Calculated properties

formula  space group  system  method  shortest Br-Ir distance [Å]  distance of Br from the nearest ideal Ir site (a vacated one) [Å]  length of Br's hop [Å]
Ir (iridium)  Fm-3m  Br_i diffusion, highest-lying saddle configuration for diffusion in 3D, bromine neighboured by 6 Ir, host iridium dislodged from lattice sites  DFT-r2SCAN  2.17  1.11  1.67